First-principles data

With GFN1-xTB (tight binding), we obtain for Al$_{2}$InP$_{3}$ (P3m1, #156) (pressure: 6 GPa) a volume of 21.5 Å³ per atom. With Tersoff (force field), we obtain for wurtzite GeSi ((0001)-plane biaxial strain: +2%) a volume of 21.9 Å³ per atom.